Compound & Symmetry & Functional & Result \\
\hline
tetragonal GaCd2AgSe4 & I-42m & r2SCAN+rVV10 & average Bader charge of Ag 0.33 e; average Bader charge of Cd 0.81 e; average Bader charge of Ga 1.11 e; average Bader charge of Se -0.76 e \\
V2B3 & Cmcm & r2SCAN & average Bader charge of V 1.20 e; average Bader charge of B -0.80 e \\
hexagonal Ta4CaS8 & P6_3/mmc & r2SCAN & average Bader charge of Ca 1.55 e; average Bader charge of Ta 1.75 e; average Bader charge of S -1.07 e \\
orthorhombic Sn5Tl2La3 & Cmmm & r2SCAN & average Bader charge of La 1.35 e; average Bader charge of Tl -0.34 e; average Bader charge of Sn -0.68 e \\
inverse spinel copper ferrite & Imma & r2SCAN+U & average Bader charge of Cu 1.23 e; average Bader charge of Fe 1.88 e; average Bader charge of O -1.25 e \\
hexagonal MoNbSi & P-62m & r2SCAN & average Bader charge of Nb 1.04 e; average Bader charge of Mo -0.08 e; average Bader charge of Si -0.96 e \\
C15H10N2O & P-1 & r2SCAN+rVV10 & average Bader charge of C 0.19 e; average Bader charge of H 0.08 e; average Bader charge of O -1.13 e; average Bader charge of N -1.26 e \\
orthorhombic Pd3HfSc2Ge3 & Amm2 & r2SCAN & average Bader charge of Sc 1.61 e; average Bader charge of Hf 1.65 e; average Bader charge of Pd -0.82 e; average Bader charge of Ge -0.80 e \\
orthorhombic Co3Cr3B8 & Pmm2 & r2SCAN & average Bader charge of Cr 1.02 e; average Bader charge of Co 0.23 e; average Bader charge of B -0.47 e \\
ZrRuRhGa & F-43m & r2SCAN & average Bader charge of Zr 1.65 e; average Bader charge of Ru -0.91 e; average Bader charge of Rh -1.01 e; average Bader charge of Ga 0.27 e \\
cubic ZnRuCoNb & F-43m & r2SCAN & average Bader charge of Nb 1.21 e; average Bader charge of Co -0.39 e; average Bader charge of Ru -0.96 e; average Bader charge of Zn 0.14 e \\
cubic GaRuFeTa & F-43m & r2SCAN & average Bader charge of Ta 1.25 e; average Bader charge of Fe -0.36 e; average Bader charge of Ru -1.13 e; average Bader charge of Ga 0.24 e \\
monoclinic SnNbTa3 & C2/c & r2SCAN & average Bader charge of Ta 0.12 e; average Bader charge of Nb 0.29 e; average Bader charge of Sn -0.65 e \\
monoclinic C16H12N6O2 & P2_1/c & r2SCAN+rVV10 & average Bader charge of C 0.42 e; average Bader charge of H 0.09 e; average Bader charge of O -0.80 e; average Bader charge of N -1.04 e \\
LiCmOSe & P4/nmm & r2SCAN & average Bader charge of Li 0.87 e; ⟨q_Bader⟩(Cm) 2.02 e; average Bader charge of O -1.33 e; average Bader charge of Se -1.56 e \\
Ni2RhZn & I4/mmm & r2SCAN & average Bader charge of Ni 0.02 e; average Bader charge of Rh -0.42 e; average Bader charge of Zn 0.38 e \\
tetragonal ZnTiHf2N & P4/mmm & r2SCAN & average Bader charge of Hf 1.23 e; average Bader charge of Ti 1.06 e; average Bader charge of Zn -1.38 e; average Bader charge of N -2.15 e \\
tetragonal PtIr3Sc4 & P4/mmm & r2SCAN & average Bader charge of Sc 1.64 e; average Bader charge of Ir -1.67 e; average Bader charge of Pt -1.56 e \\
monoclinic C5H8F4N2O & C2/c & r2SCAN+rVV10 & average Bader charge of C 0.31 e; average Bader charge of H 0.08 e; average Bader charge of O -1.06 e; average Bader charge of N 0.18 e; average Bader charge of F -0.37 e \\
ZrAgZn & C2/m & r2SCAN & average Bader charge of Zr 1.23 e; average Bader charge of Ag -0.64 e; average Bader charge of Zn -0.59 e \\
monoclinic PbBiO5As & C2/m & r2SCAN & average Bader charge of Pb 1.48 e; average Bader charge of Bi 2.00 e; average Bader charge of As 2.80 e; average Bader charge of O -1.26 e \\
orthorhombic SnYRbS3 & Pnma & r2SCAN+rVV10 & average Bader charge of Rb 0.83 e; average Bader charge of Y 2.03 e; average Bader charge of Sn 0.87 e; average Bader charge of S -1.24 e \\
Y4SnSe2S & Imma & r2SCAN+rVV10 & average Bader charge of Y 1.71 e; average Bader charge of Sn -1.99 e; average Bader charge of Se -1.58 e; average Bader charge of S -1.69 e \\
monoclinic Ta2TiMg2O8 & C2/c & r2SCAN+U & average Bader charge of Mg 1.76 e; average Bader charge of Ti 1.70 e; average Bader charge of Ta 2.96 e; average Bader charge of O -1.39 e \\